Simulation summary

1. Cu3 La3 Sb4 in I-43d, no. 220: strained cells' levels (r2SCAN, without spin-orbit coupling) electrons' deformation potential 1.5 eV